CaIrIn (space group P-62m) by r2SCAN meta-GGA => ⟨q_Bader⟩(Ca) 1.36 e, ⟨q_Bader⟩(Ir) -1.65 e, ⟨q_Bader⟩(In) 0.29 e
BaSn2IF5 (space group Pmma) by r2SCAN meta-GGA => ⟨q_Bader⟩(Ba) 1.73 e, ⟨q_Bader⟩(Sn) 1.51 e, ⟨q_Bader⟩(I) -0.67 e, ⟨q_Bader⟩(F) -0.81 e
Ca3Pt2As4 (space group C2/m) by r2SCAN meta-GGA => ⟨q_Bader⟩(Ca) 1.46 e, ⟨q_Bader⟩(Pt) -1.04 e, ⟨q_Bader⟩(As) -0.57 e
C14H16MgN2O12 (space group P-1) by r2SCAN+rVV10 => ⟨q_Bader⟩(N) 0.38 e, ⟨q_Bader⟩(H) 0.37 e, ⟨q_Bader⟩(Mg) 1.79 e, ⟨q_Bader⟩(C) 0.28 e, ⟨q_Bader⟩(O) -1.03 e
Rh3Ir2Pt3 (space group Immm) by r2SCAN meta-GGA => ⟨q_Bader⟩(Rh) 0.18 e, ⟨q_Bader⟩(Ir) 0.04 e, ⟨q_Bader⟩(Pt) -0.20 e
MoPt14Zn (space group P4/mmm) by r2SCAN meta-GGA => ⟨q_Bader⟩(Mo) 1.32 e, ⟨q_Bader⟩(Pt) -0.15 e, ⟨q_Bader⟩(Zn) 0.83 e
Rb2TlPaI8 (space group P-1) by r2SCAN+rVV10 => ⟨q_Bader⟩(Rb) 0.83 e, ⟨q_Bader⟩(Tl) 0.62 e, ⟨q_Bader⟩(Pa) 2.14 e, ⟨q_Bader⟩(I) -0.55 e
Sn2OF2 (space group P4_2/nmc) by r2SCAN meta-GGA => ⟨q_Bader⟩(Sn) 1.50 e, ⟨q_Bader⟩(O) -1.32 e, ⟨q_Bader⟩(F) -0.84 e
ordered In0.7Ga0.3 (space group P-1) by r2SCAN meta-GGA => ⟨q_Bader⟩(In) 0.10 e, ⟨q_Bader⟩(Ga) -0.23 e
SrPd4Si12 (space group Im-3) by r2SCAN meta-GGA => ⟨q_Bader⟩(Sr) 1.39 e, ⟨q_Bader⟩(Pd) -1.07 e, ⟨q_Bader⟩(Si) 0.24 e
KTc2Cl11 (space group P-1) by r2SCAN+rVV10 => ⟨q_Bader⟩(K) 0.88 e, ⟨q_Bader⟩(Tc) 1.78 e, ⟨q_Bader⟩(Cl) -0.40 e
NiRhAl2 (space group Pmma) by r2SCAN meta-GGA => ⟨q_Bader⟩(Ni) -1.63 e, ⟨q_Bader⟩(Rh) -2.29 e, ⟨q_Bader⟩(Al) 1.96 e
Fe2AlGe (space group Pm-3m) by r2SCAN meta-GGA => ⟨q_Bader⟩(Fe) -0.80 e, ⟨q_Bader⟩(Al) 1.79 e, ⟨q_Bader⟩(Ge) -0.20 e
Gd2CoSiI2 (space group P3m1) by r2SCAN+rVV10 => ⟨q_Bader⟩(Gd) 1.61 e, ⟨q_Bader⟩(Co) -0.99 e, ⟨q_Bader⟩(Si) -0.91 e, ⟨q_Bader⟩(I) -0.67 e
KLaHgSe3 (space group Cmcm) by r2SCAN+rVV10 => ⟨q_Bader⟩(K) 0.83 e, ⟨q_Bader⟩(La) 1.85 e, ⟨q_Bader⟩(Hg) 0.20 e, ⟨q_Bader⟩(Se) -0.96 e
MgAg4Sn (space group Cmmm) by r2SCAN meta-GGA => ⟨q_Bader⟩(Mg) 1.58 e, ⟨q_Bader⟩(Ag) -0.32 e, ⟨q_Bader⟩(Sn) -0.31 e
K6CuF12 (space group R-3) by r2SCAN meta-GGA => ⟨q_Bader⟩(K) 0.90 e, ⟨q_Bader⟩(Cu) 1.75 e, ⟨q_Bader⟩(F) -0.60 e
Sc5In2Te2 (space group Cmce) by r2SCAN meta-GGA => ⟨q_Bader⟩(Sc) 1.41 e, ⟨q_Bader⟩(In) -1.91 e, ⟨q_Bader⟩(Te) -1.61 e
Sr2ScMg3Sn4 (space group P-4m2) by r2SCAN meta-GGA => ⟨q_Bader⟩(Sr) 1.40 e, ⟨q_Bader⟩(Sc) 1.42 e, ⟨q_Bader⟩(Mg) 1.44 e, ⟨q_Bader⟩(Sn) -2.14 e
MoPd6In (space group P4/mmm) by r2SCAN meta-GGA => ⟨q_Bader⟩(Mo) 1.05 e, ⟨q_Bader⟩(Pd) -0.31 e, ⟨q_Bader⟩(In) 0.80 e
LuBr3 (space group R-3) by r2SCAN+rVV10 => ⟨q_Bader⟩(Lu) 2.04 e, ⟨q_Bader⟩(Br) -0.68 e
Pd3Bi2S2 (space group C2/m) by r2SCAN meta-GGA => ⟨q_Bader⟩(Pd) -0.09 e, ⟨q_Bader⟩(Bi) 0.67 e, ⟨q_Bader⟩(S) -0.54 e
CaLaPd4Al2 (space group P-6m2) by r2SCAN meta-GGA => ⟨q_Bader⟩(Ca) 1.40 e, ⟨q_Bader⟩(La) 1.55 e, ⟨q_Bader⟩(Pd) -1.46 e, ⟨q_Bader⟩(Al) 1.44 e
Ca8Pd2Sn (space group C2/m) by r2SCAN meta-GGA => ⟨q_Bader⟩(Ca) 1.16 e, ⟨q_Bader⟩(Pd) -3.26 e, ⟨q_Bader⟩(Sn) -2.80 e
MgAg6In (space group Amm2) by r2SCAN meta-GGA => ⟨q_Bader⟩(Mg) 1.56 e, ⟨q_Bader⟩(Ag) -0.34 e, ⟨q_Bader⟩(In) 0.46 e
Ba4Zn3F14 (space group P-62m) by r2SCAN meta-GGA => ⟨q_Bader⟩(Ba) 1.73 e, ⟨q_Bader⟩(Zn) 1.50 e, ⟨q_Bader⟩(F) -0.81 e
Li2SeO4 (space group R-3) by r2SCAN meta-GGA => ⟨q_Bader⟩(Li) 0.91 e, ⟨q_Bader⟩(Se) 3.02 e, ⟨q_Bader⟩(O) -1.21 e
Tl2U2S5 (space group Cmce) by r2SCAN+rVV10 => ⟨q_Bader⟩(Tl) 0.63 e, ⟨q_Bader⟩(U) 2.07 e, ⟨q_Bader⟩(S) -1.08 e
BaSr2PtO6 (space group P21/c) by r2SCAN meta-GGA => ⟨q_Bader⟩(Ba) 1.55 e, ⟨q_Bader⟩(Sr) 1.62 e, ⟨q_Bader⟩(Pt) 1.98 e, ⟨q_Bader⟩(O) -1.13 e
V5Mo (space group P-3m1) by r2SCAN meta-GGA => ⟨q_Bader⟩(V) 0.23 e, ⟨q_Bader⟩(Mo) -1.13 e
K2TeF6 (space group P31c) by r2SCAN meta-GGA => ⟨q_Bader⟩(K) 0.91 e, ⟨q_Bader⟩(Te) 2.74 e, ⟨q_Bader⟩(F) -0.76 e
C10H12ClF6N4OPPtS (space group P-1) by r2SCAN+rVV10 => ⟨q_Bader⟩(Pt) 0.65 e, ⟨q_Bader⟩(C) 0.42 e, ⟨q_Bader⟩(P) 4.00 e, ⟨q_Bader⟩(O) -1.33 e, ⟨q_Bader⟩(N) -1.26 e, ⟨q_Bader⟩(H) 0.14 e